Simulation summary

Q: What does r2SCAN+rVV10 give for a surface O atom (bonded to H and Hf, and to Al of the adsorbate; 0.1 Å above the adsorbate-free surface's top heavy atom) beside the adsorbed product of the step O-AlMe(OiPr)* + H2O → O-Al(OH)(OiPr)* + CH4 (earlier: AlMe2(OiPr) monomer binds at O-H and loses Me as CH4) on hydroxyl-covered monoclinic HfO2(-111) with OH densities of 2.3 nm⁻² (terminal) and 2.3 nm⁻² (bridging) (adsorption density 0.76 nm⁻²) (remark: the product may have lower forms)?
A: The internuclear distance of the oxygen-hydrogen bond is 0.96 angstrom, the internuclear distance of the oxygen-hafnium bond is 2.20 angstrom and the O(surface)-Al(adsorbate) bond distance is 1.81 angstrom.

Task: estimate the r2SCAN+rVV10 result for a surface O atom (bonded to H and Si, and to Co of the adsorbate; donating an H bond to O; 0.3 Å below the adsorbate-free surface's top heavy atom) beside the adsorbed product of the step Co(CO)3(NO) → Co(CO)2(NO)* + CO on (101)-oriented α-cristobalite SiO2 with a single-silanol surface concentration of 4.9 × 10¹⁴ cm⁻² (adsorption density 0.61 nm⁻²) (remark: the product may have lower forms).
Answer: internuclear distance of the oxygen-hydrogen bond 0.97 angstrom, internuclear distance of the oxygen-silicon bond 1.65 angstrom, O(surface)-Co(adsorbate) bond distance 2.09 angstrom and hydrogen-bond distance from the donated H to the O acceptor 2.27 angstrom

Task: estimate the r2SCAN+rVV10 result for a surface O atom (bonded to H and Ga; accepting an H bond from O, donating an H bond to Cl; 0.1 Å below the adsorbate-free surface's top heavy atom) beside the adsorbed product of the step O-H* + Si2Cl6 → O-Si(SiCl3)Cl2* + HCl (SiCl3 = trichlorosilyl) on GaN(0001) with 0.75 ML OH and 0.25 ML H2O together capping every top Ga atom (adsorption density 0.95 nm⁻²) (remark: the slab has an unscreened polarization field; the surface is metastable, as it has a lower form; the product may have lower forms).
Answer: internuclear distance of the oxygen-hydrogen bond 0.96 angstrom, internuclear distance of the oxygen-gallium bond 1.84 angstrom, hydrogen-bond distance from the donated H to the Cl acceptor 2.38 angstrom and H···A distance as acceptor A in O–H···A 1.68 angstrom

Task: estimate the r2SCAN+rVV10 result for a surface O atom (bonded to H and Al, and to Zr of the adsorbate; 0.1 Å below the adsorbate-free surface's top heavy atom) beside the adsorbed product of the step O-H* + ZrCp(NMe2)3 → O-Zr(C5H5)(NMe2)2* + HNMe2 on Al2O3(0001) (α phase, hydroxylated, terminal OH: 5.1 nm⁻², bridging OH: 5.1 nm⁻²) (adsorption density 0.73 nm⁻²) (remark: the product may have lower forms).
Answer: internuclear distance of the oxygen-hydrogen bond 0.97 angstrom, internuclear distance of the oxygen-aluminum bond 1.83 angstrom and O(surface)-Zr(adsorbate) bond distance 2.15 angstrom

Task: estimate the r2SCAN+rVV10 result for an O atom (bonded to H and C, and to Si of the surface; donating an H bond to O) of intact adsorbed hexafluoroacetylacetone (enol) on bare β-Si3N4(0001) (coverage 0.67 per nm²) (remark: the surface is metastable, as it has a lower form; at best metastable, as a reacted form is lower).
Answer: internuclear distance of the oxygen-hydrogen bond 1.01 angstrom, internuclear distance of the oxygen-carbon bond 1.48 angstrom, oxygen–silicon bond distance to the surface 1.83 angstrom, hydrogen-bond distance from the donated H to the O acceptor 1.76 angstrom and z coordinate relative to the highest non-hydrogen atom of the slab without adsorbate 0.9 angstrom

Q: What does r2SCAN+rVV10 give for an O atom (in H3OSi; bonded to H and Si) of reacted SiH3(OH) (split into H3OSi (on Cu) and H (on Cu)) on pristine copper (111) substrate (adsorption density 1.14 nm⁻²) (remark: other products may be lower)?
A: The internuclear distance of the oxygen-hydrogen bond is 0.96 angstrom, the internuclear distance of the oxygen-silicon bond is 1.65 angstrom and the z coordinate relative to the highest non-hydrogen atom of the slab without adsorbate is 3.0 angstrom.

Q: What does r2SCAN+rVV10 give for an O atom (in OH; bonded to H, and to 2 Pt of the surface) of the adsorbed product of the step H2O → OH* + H* (H2O dissociates at a bond to H) on pristine platinum (111) substrate (adsorption density 0.94 nm⁻²) (remark: the program warned about the relaxation's electronic state; the product may have lower forms)?
A: The internuclear distance of the oxygen-hydrogen bond is 0.97 angstrom, the oxygen–platinum bond distance to the surface is 2.13 angstrom and the z coordinate relative to the highest non-hydrogen atom of the slab without adsorbate is 1.6 angstrom.

Q: What does r2SCAN+rVV10 give for a surface O atom (bonded to H and Ta, and to Al of the adsorbate; 2.2 Å below the adsorbate-free surface's top heavy atom) beside the adsorbed product of the step O-H* + AlEt3 → O-AlEt2* + C2H6 on amorphous Ta2O5 with 4.7 OH per nm² (coverage 0.79 per nm²) (remark: one small patch, and a learned potential made the glass; the surface is metastable, as it has a lower form; the product may have lower forms)?
A: The internuclear distance of the oxygen-hydrogen bond is 0.97 angstrom, the internuclear distance of the oxygen-tantalum bond is 2.13 angstrom and the O(surface)-Al(adsorbate) bond distance is 1.88 angstrom.

Q: What does r2SCAN+rVV10 give for a surface O atom (bonded to H and Ti, and to Al of the adsorbate; donating an H bond to O; 0.1 Å below the adsorbate-free surface's top heavy atom) beside the adsorbed product of the step O-H* + AlMe3 → O-AlMe2* + CH4 on hydroxylated (001) surface of anatase TiO2 with 4.7 terminal OH groups per nm² (adsorption density 0.78 nm⁻²) (remark: the real surface's full reconstruction is left out; the product may have lower forms)?
A: The internuclear distance of the oxygen-hydrogen bond is 1.02 angstrom, the internuclear distance of the oxygen-titanium bond is 1.88 angstrom, the O(surface)-Al(adsorbate) bond distance is 1.90 angstrom and the hydrogen-bond distance from the donated H to the O acceptor is 1.52 angstrom.

Q: What does r2SCAN+rVV10 give for a surface O atom (bonded to H and 2 La, and to Zr of the adsorbate; level with the adsorbate-free surface's top heavy atom) beside the adsorbed product of the step O-Zr(NMe2)3* + H2O → O-Zr(NMe2)2(OH)* + HNMe2 (earlier: Zr(NMe2)4 binds at O-H and loses NMe2 as HNMe2) on hydroxylated (0001) surface of hexagonal La2O3 with 10.0 OH groups per nm² (adsorption density 0.83 nm⁻²) (remark: one of several forms of this termination; the surface is metastable, as it has a lower form; the product may have lower forms)?
A: The internuclear distance of the oxygen-hydrogen bond is 0.96 angstrom, the d_min(O–La) is 2.55 angstrom, the distance from O to its farthest bonded La neighbor is 2.56 angstrom and the O(surface)-Zr(adsorbate) bond distance is 2.25 angstrom.

Q: What does r2SCAN+rVV10 give for a surface O atom (bonded to H and 2 Zn; 1.9 Å below the adsorbate-free surface's top heavy atom) beside reacted hexafluoroacetylacetone (enol) (split into C5HF6O2 (on Zn) and H (on O)) on fluorinated wurtzite ZnO(10-10) slab, 11.9 F per nm² (adsorption density 0.75 nm⁻²) (remark: the surface is metastable, as it has a lower form; other products may be lower)?
A: The internuclear distance of the oxygen-hydrogen bond is 0.97 angstrom, the d_min(O–Zn) is 1.95 angstrom and the distance from O to its farthest bonded Zn neighbor is 1.99 angstrom.

Q: What does r2SCAN+rVV10 give for an O atom (in OH; bonded to H, and to C of the surface) of reacted H2O (split into OH (on C) and H (on C)) on (2×1)-reconstructed bare diamond(100) surface with unbuckled dimers (adsorption density 0.99 nm⁻²) (remark: other products may be lower)?
A: The internuclear distance of the oxygen-hydrogen bond is 0.97 angstrom, the oxygen–carbon bond distance to the surface is 1.40 angstrom and the z coordinate relative to the highest non-hydrogen atom of the slab without adsorbate is 1.4 angstrom.